Simulation summary

compound & space group & system & method & remark & result & observed \\
\hline
Rb2CdCl4 & I4/mmm & (100) surface, 7.8 Å film & DFT-r2SCAN & doubtful: it includes the strain energy of another functional's geometry & E$_{surf}$ 0.20 J/m² & - \\
TiTaNbC$_3$ & #164 & Sc-on-Ta substitution (Sc$_\text{Ta}$) (site 2 of 2), 16.7% Sc doping & DFT-PBE & - & N(E) within ~0.4 eV of E$_F$ 0.295 states/eV per atom & - \\
alpha-titanium trichloride & - & ultrathin sheet, 1 monolayer & WC & - & magnetic moment per atom 0.25 Bohr magnetons per atom & - \\
HfNbO4 & P-4m2 & neutral interstitial lithium atom, pure-element reservoirs, 24-atom supercell & SevenNet-l3i5 (machine-learned potential) & - & formation enthalpy 0.35 eV & - \\
AuCuHgI$_4$ & #16 & - & DFT-PBEsol & doubtful: the gap is so narrow that the bands may be inverted & electron band mass 0.11 m_e & - \\
CdP$_2$ (cadmium diphosphide) & #98 & Al-on-Cd substitution (Al$_\text{Cd}$), 1/8 substitution & DFT-PBEsol & - & calculated widest band gap in the vicinity of the Fermi level 0.454 eV; calculated energy of the lowest unoccupied state relative to the highest occupied state 0.000 eV & undoped CdP2 (phase not stated): band gap 2.02 eV \\
GaAlNAs & #156 & (11$\bar{2}$0)-oriented surface, 7.2-Å-thick slab & PBE+D3(BJ) & doubtful: it includes the strain energy of another functional's geometry & E$_{surf}$ 0.44 J/m² & - \\
ordered InSe$_{0.5}$S$_{0.5}$ & #160 & ultrathin sheet, number of layers: 4 & PBE+D3(BJ) & doubtful & valence band maximum below the vacuum level 5.29 eV & - \\
Ti$_2$Co$_3$GeSi$_3$ & #38 & - & rSCAN & doubtful: it includes the strain energy of another functional's geometry & formation enthalpy -0.36 eV atom⁻¹ & - \\
alpha-quartz germanium dioxide & - & (0001)-oriented surface, 9.4-Å-thick slab & DFT-PBEsol & doubtful: it includes the strain energy of another functional's geometry & E$_{surf}$ 1.08 J/m² & - \\
B6N3AsP2 & P31m & - & DFT-HSE06 & - & calculated band gap 1.16 eV & - \\
GaSb (gallium antimonide) & - & (110)-oriented surface, 8.6-Å-thick slab & PET-OMat-S+D3(BJ) (machine-learned potential) & - & E$_{surf}$ 0.67 J/m² & - \\
SnGeO4 & I-4m2 & (100) surface, 7.8 Å film & DFT-r2SCAN & - & calculated E$_g$^dir 2.497 eV & - \\
SiP$_2$O$_7$ (silicon pyrophosphate) & #14 & - & DFT-PBEsol & - & mean interatomic distance between phosphorus and its 4 nearest neighbouring atoms 1.536 Å & - \\
ordered PbSe$_{0.5}$Te$_{0.5}$ & #1 & neutral Pb-on-Se antisite defect (Pb$_\text{Se}$) (site 2 of 3), calculated in a cell of 24 atoms & WC & doubtful: the moment doesn't fit the electron count, so bands are partly filled on this k-mesh & total magnetic moment per cell 0.764 μ_B; highest spin magnetic moment among all atomic sites 0.078 μ_B & - \\
Cu$_2$Al$_3$ & #164 & (10$\bar{1}$0)-oriented surface, 10.8-Å-thick slab & DFT (LDA) & - & WF 4.77 eV & - \\